According to r²SCAN+rVV10//rev-vdW-DF2, the reaction Ru(CH2CHCHCH2)(PhEt)* → Ru(CH2CHCHCH)(PhEt)* + H* on Ru(0001) precovered with 3.8 NH per nm² (1.59 nm² cell, PhEt: ethylbenzene) (remark: the same calculation in rev-vdW-DF2 missed its lab check on clean surfaces' barriers; a bond is so stretched that an adsorbate may be little more than its pieces) has an activation barrier from the adsorbed reactant of 0.59 eV. At the optB88-vdW//rev-vdW-DF2 level, the reaction MoH2(EtCp)2* → MoH2(EtCp)* + (EtCp)* on Mo(110) precovered with 1.7 (EtCp) per nm² (1.75 nm² cell) (remark: the same calculation in rev-vdW-DF2 missed its lab check on clean surfaces' barriers; an adsorbate's ring lies on the surface, and has nearly left its metal; only an estimate, as no saddle converged) shows an activation barrier from the adsorbed reactant of 0.64 eV. According to rev-vdW-DF2, the reaction Ir(acac)3* → Ir(acac)2* + acac* on Ir(211) precovered with 4.4 Al per nm² (1.82 nm² cell, acac: acetylacetonate) (remark: this method missed its lab check on clean surfaces' barriers; DFT didn't follow the whole path) has an activation barrier from the adsorbed reactant of 1.01 eV and an energy of the transition state relative to the gas-phase reactant of -1.96 eV. At the r²SCAN+rVV10//rev-vdW-DF2 level, Rh(100): cyclo[CCCH<sub>2</sub>CHCHCHCHCH]* → cyclo[CCCH<sub>2</sub>CHCCHCHCH]* + H* (remark: the same calculation in rev-vdW-DF2 missed its lab check) shows an activation barrier from the adsorbed reactant of 0.50 eV.